1. W(110) (clean surface), surface W atom (bonded to H and 10 W, and to Si of the adsorbate; 0.1 Å above the adsorbate-free surface's top heavy atom; one of 3 alike) beside reacted SiH4 (split into SiH3 (on W) and H (on W)), coverage 0.88 per nm²: r2SCAN ΔSCF on r2SCAN+rVV10 geometries (remark: its lab check passed, but had no case like this; other products may be lower) core-level W 4f7/2 binding energy (from the Fermi level, calibrated to one measured line) 31.11 eV, core-level W 4f7/2 binding-energy shift (relative to the substrate's own line) -0.28 eV, initial-state part of the W 4f7/2 shift (relative to the substrate's own line) -0.22 eV, final-state (screening) part of the W 4f7/2 shift (relative to the substrate's own line) -0.06 eV